Computed values

When BiTlTe2 in #166 (element: Tl) is calculated with r²SCAN+rVV10, harmonic, the square root of the one-axis MSD of thallium atoms at 298 K calculated with the r²SCAN functional is 0.152 Å.